Computed values

| crystal | space group | system | theory | remark | energy of formation [eV] |
|---|---|---|---|---|---|
| RhCu2Zn5 | C2/m | neutral Rh vacancy, 32-atom cell, from the pure elements | DFT-PBEsol | - | 1.70 |
| Pt2Ta2ZrSe10 | P3m1 | neutral tantalum vacancy (site 2 of 2), vs. pure elements, 45 atoms/cell | vdW-DF2 | doubtful: it includes the strain energy of another functional's geometry | 1.97 |
| WMo3S2Te6 | Cm | neutral S vacancy (next to 3 Mo), 24-atom cell, from the pure elements | DFT (LDA) | doubtful: it includes the strain energy of another functional's geometry | 4.13 |
| Ti5Ta3C4 | R3m | neutral C vacancy (next to 2 Ta and 4 Ti), 24-atom cell, from the pure elements | r2SCAN+SOC | doubtful: it includes the strain energy of another functional's geometry | 2.94 |